DFT results

Q: What does LDA+U give for a (100)-oriented surface of Sr₂TiPtO₆ (No. 87) (t_film = 11.0 Å) (remark: doubtful: it includes the strain energy of another functional's geometry)?
A: The surface energy is 1.76 J/m².

Q: What does PET-OMat-S (machine-learned potential) give for a (001)-oriented surface of WNi₈ (No. 139) (t_film = 5.3 Å)?
A: The surface energy is 2.62 J/m².

Q: What does r²SCAN give for a (110)-oriented surface of rock-salt uranium monoantimonide (t_film = 8.6 Å)?
A: The surface energy is 1.04 J/m².

Q: What does r²SCAN give for the (100) surface of Ca2SnS4 (Pbam) (14.1 Å film)?
A: The surface energy is 0.90 J/m².

Q: What does MACE-MPA-0 (machine-learned potential) give for a (100)-oriented surface of Ga₄AlAs₅ (No. 82) (t_film = 9.0 Å)?
A: The surface energy is 0.85 J/m².

Q: What does GGA-PBEsol give for a (110)-oriented surface of Hf₃Ru₂Ni (No. 123) (t_film = 6.8 Å)?
A: The surface energy is 2.20 J/m².

Q: What does HSE give for a (110)-oriented surface of Ti₄RhAg (No. 123) (t_film = 6.4 Å) (remark: doubtful: it includes the strain energy of another functional's geometry)?
A: The surface energy is 2.23 J/m².

Task: estimate the SevenNet-l3i5 (machine-learned potential) result for the (10-10) surface of HfRuGa (P-62m) (6.1 Å film).
Answer: surface energy 1.61 J/m²